Q: What does HSE give for the C_O-Cu_i complex in m-hafnium oxide (charge 0, spin 1/2, on the O site with 4 Hf at a mean 2.20 Å, about C1 symmetry, nucleus: Cu with 1 C at 1.87 Å, 2 O at 1.91 to 1.98 Å and 3 Hf at 2.59 to 2.72 Å, part of the defect, 1.87 Å from the atom with the most spin) (remark: transition-metal guests' couplings missed their lab check; much of the isotropic part may be the PAW potential's error; the orbital term is left out, and may be large)?
A: The A_iso(⁶³Cu) is -119 MHz.

Q: What does r2SCAN on HSE06 geometries give for Cu on Zn's site next to a vacancy of O in wurtzite ZnO (space group P63mc) (charge 0, spin 1/2, about Cs symmetry, nucleus: Cu with 3 O at 1.91 to 1.95 Å, part of the defect and with the most spin) (remark: transition-metal guests' couplings missed their lab check; this charge is never the stable one; much of the isotropic part may be the PAW potential's error; the orbital term is left out, and may be large)?
A: The A_iso(⁶³Cu) is -195 MHz.